Calculated properties

* PdRaF<sub>4</sub> (Cmc2<sub>1</sub>): r²SCAN average Ra Bader charge 1.78 e, average Pd Bader charge 1.27 e, average F Bader charge -0.76 e
* WIn<sub>2</sub>NaF<sub>8</sub> (C2/m): r2SCAN+U average Na Bader charge 0.92 e, average In Bader charge 1.25 e, average W Bader charge 2.71 e, average F Bader charge -0.77 e
* NH<sub>4</sub>FePO<sub>4</sub>·H<sub>2</sub>O (Pc): r2SCAN+U+rVV10 average N Bader charge -1.21 e, average H Bader charge 0.55 e, average Fe Bader charge 1.52 e, average P Bader charge 3.86 e, average O Bader charge -1.49 e
* Mg<sub>3</sub>Y<sub>2</sub>Sr (P4/mmm): r²SCAN average Sr Bader charge 1.13 e, average Y Bader charge 0.97 e, average Mg Bader charge -1.02 e